Simulation summary

Crystal	Symmetry	System	Functional	Remark	Result	lab value
LuCu$_2$Si$_2$	I4/mmm, No. 139	-	DFT-PBE	-	density of states within about 0.2 eV of the Fermi level 0.197 states/eV per atom	-
TaW$_2$	I4/mmm, No. 139	-	SCAN	-	density of states within about 0.2 eV of the Fermi level 0.366 states/eV per atom; mean Fermi velocity 8.587 10⁵ m/s	-
Ba$_2$N (dibarium nitride)	R-3m, No. 166	(0001) plane strained biaxially by +2.4%	DFT-r2SCAN	-	density of states within about 0.2 eV of the Fermi level 0.469 states/eV per atom; mean Fermi velocity 3.432 10⁵ m/s; Drude plasma energy (mean over directions) 2.126 eV; Drude plasma energy (in the basal plane) 2.582 eV; Drude plasma energy (along c) 0.471 eV; resistivity times mean free path, ρλ (mean over directions) 43.58 10⁻¹⁶ Ω m²	-
NbTaRuC	P-6m2, No. 187	-	BLYP	-	density of states within about 0.2 eV of the Fermi level 0.625 states/eV per atom	-
hcp hafnium	P6$_3$/mmc, No. 194	[0001], [11-20] shear strain component = +1.5%	DFT-PBEsol	-	density of states within about 0.2 eV of the Fermi level 0.801 states/eV per atom; mean Fermi velocity 3.860 10⁵ m/s; Drude plasma energy (mean over directions) 4.250 eV; resistivity times mean free path, ρλ (mean over directions) 13.36 10⁻¹⁶ Ω m²; energy relative to the unstrained cell 0.911 meV/atom; shear stress 0.843 GPa	-
RhCu	P3m1	on the lattice of AlCu	DFT-PBEsol	-	density of states within about 0.2 eV of the Fermi level 1.188 states/eV per atom; mean Fermi velocity 2.979 10⁵ m/s; Drude plasma energy (mean over directions) 5.490 eV; Drude plasma energy (in the basal plane) 5.844 eV; Drude plasma energy (along c) 4.704 eV; resistivity times mean free path, ρλ (mean over directions) 7.155 10⁻¹⁶ Ω m²	-
L12 trinickel silicide	-	-	WC	doubtful: the average over energy may be far from the value at the Fermi level itself, and can even change the other way	density of states within about 0.2 eV of the Fermi level 0.552 states/eV per atom; mean Fermi velocity 1.504 10⁵ m/s	-
B2 W$_{0.5}$Mo$_{0.5}$	-	-	DFT-PBE	-	density of states within about 0.2 eV of the Fermi level 0.535 states/eV per atom	-
CrB-type calcium monosilicide	-	-	DFT-PBEsol	-	density of states within about 0.2 eV of the Fermi level 0.464 states/eV per atom; Drude plasma energy (mean over directions) 3.008 eV; resistivity times mean free path, ρλ (mean over directions) 24.55 10⁻¹⁶ Ω m²	-
NaTiS2	R-3m	-	DFT-PBEsol	-	density of states within about 0.2 eV of the Fermi level 0.622 states/eV per atom; mean Fermi velocity 3.092 10⁵ m/s; shear modulus (Hill average) 42.22 GPa; Young's modulus (Hill average) 104.9 GPa; elastic constant C11 136.6 GPa; elastic constant C12 32.74 GPa	-
Ti2AgAl	P3m1	-	PBE+rVV10L	doubtful	density of states within about 0.2 eV of the Fermi level 0.561 states/eV per atom	-
CsCl-type nickel monoaluminide	-	-	SCAN	-	density of states within about 0.2 eV of the Fermi level 0.398 states/eV per atom; mean Fermi velocity 7.253 10⁵ m/s	-
Pt$_2$Ga$_3$	P-3m1, No. 164	-	DFT-PBE	-	density of states within about 0.2 eV of the Fermi level 0.231 states/eV per atom	-
Ag$_3$Al	Fm-3m, No. 225	-	vdW-DF-C09	-	density of states within about 0.2 eV of the Fermi level 0.261 states/eV per atom; mean Fermi velocity 13.54 10⁵ m/s	-
A15 Ta$_3$Au	-	-	DFT-PBEsol	-	density of states within about 0.2 eV of the Fermi level 1.392 states/eV per atom	-
fluorite-type PtGa$_2$	Fm-3m, No. 225	-	PBE+SOC	-	density of states within about 0.2 eV of the Fermi level 0.383 states/eV per atom; mean Fermi velocity 10.11 10⁵ m/s	-
TiVMoC$_2$	R3m, No. 160	-	DFT-PBE	-	density of states within about 0.2 eV of the Fermi level 0.406 states/eV per atom	-
Nb$_3$Al$_5$	P4/mmm, No. 123	-	DFT-r2SCAN	-	density of states within about 0.2 eV of the Fermi level 0.438 states/eV per atom; shear modulus (Hill average) 68.67 GPa; Young's modulus (Hill average) 177.5 GPa; elastic constant C11 190.8 GPa; elastic constant C12 154.0 GPa; elastic constant C13 95.58 GPa	-
VPd$_2$	Immm, No. 71	-	WC	-	density of states within about 0.2 eV of the Fermi level 0.820 states/eV per atom; mean Fermi velocity 4.055 10⁵ m/s	-
Hf$_2$ZrC$_3$	I4/mmm, No. 139	-	optB88-vdW	-	density of states within about 0.2 eV of the Fermi level 0.132 states/eV per atom	-
V	Im-3m	-	DFT-PBE	-	density of states within about 0.2 eV of the Fermi level 1.701 states/eV per atom; mean Fermi velocity 4.109 10⁵ m/s; Drude plasma energy (mean over directions) 8.411 eV; resistivity times mean free path, ρλ (mean over directions) 3.380 10⁻¹⁶ Ω m²	plasma energy = 4.92 eV (from infrared Drude fit, optical)
hexagonal vanadium diboride	-	-	PW91	-	density of states within about 0.2 eV of the Fermi level 0.396 states/eV per atom; mean Fermi velocity 5.000 10⁵ m/s	-
LaNi$_2$P$_2$	I4/mmm, No. 139	in the CaNi$_2$P$_2$ lattice	DFT-r2SCAN	-	density of states within about 0.2 eV of the Fermi level 0.331 states/eV per atom; Drude plasma energy (mean over directions) 4.190 eV; Drude plasma energy (in the basal plane) 3.953 eV; Drude plasma energy (along c) 4.626 eV; resistivity times mean free path, ρλ (mean over directions) 14.86 10⁻¹⁶ Ω m²; resistivity times mean free path, ρλ (in the basal plane) 16.73 10⁻¹⁶ Ω m²	-
CdZn	Fd-3m	-	r2SCAN+rVV10	-	density of states within about 0.2 eV of the Fermi level 0.330 states/eV per atom; mean Fermi velocity 15.96 10⁵ m/s	-
hcp scandium	P6$_3$/mmc, No. 194	under 2 GPa	DFT-PBE	-	density of states within about 0.2 eV of the Fermi level 1.851 states/eV per atom; mean Fermi velocity 2.539 10⁵ m/s	-
Mo$_3$Si (trimolybdenum silicide)	Pm-3n, No. 223	in the V$_3$Si lattice	DFT-PBEsol	-	density of states within about 0.2 eV of the Fermi level 0.428 states/eV per atom	-
LaMg2	Fd-3m	-	SCAN	-	density of states within about 0.2 eV of the Fermi level 0.799 states/eV per atom	-
ordered Ta$_{0.5}$Nb$_{0.5}$N	Pmm2, No. 25	-	PBE+rVV10L	-	density of states within about 0.2 eV of the Fermi level 0.057 states/eV per atom	-
TiMoN	I-4m2	-	DFT-r2SCAN	-	density of states within about 0.2 eV of the Fermi level 0.493 states/eV per atom; Drude plasma energy (mean over directions) 3.002 eV; Drude plasma energy (in the basal plane) 3.043 eV; Drude plasma energy (along c) 2.920 eV; resistivity times mean free path, ρλ (mean over directions) 18.37 10⁻¹⁶ Ω m²; resistivity times mean free path, ρλ (in the basal plane) 18.94 10⁻¹⁶ Ω m²	-
W$_2$CSi	P-6m2, No. 187	-	DFT-r2SCAN	-	density of states within about 0.2 eV of the Fermi level 0.289 states/eV per atom; mean Fermi velocity 5.151 10⁵ m/s; shear modulus (Hill average) 183.1 GPa; Young's modulus (Hill average) 456.0 GPa; elastic constant C11 466.1 GPa; elastic constant C12 176.1 GPa	-
L12 Ni3Ge	Pm-3m	-	WC	doubtful: the average over energy may be far from the value at the Fermi level itself, and can even change the other way	density of states within about 0.2 eV of the Fermi level 0.588 states/eV per atom; mean Fermi velocity 1.449 10⁵ m/s	-
TaNbCN	P3m1, No. 156	-	DFT-PBEsol	-	density of states within about 0.2 eV of the Fermi level 0.484 states/eV per atom; mean Fermi velocity 4.187 10⁵ m/s; shear modulus (Hill average) 210.2 GPa; Young's modulus (Hill average) 517.1 GPa; elastic constant C11 556.7 GPa; elastic constant C12 151.0 GPa	-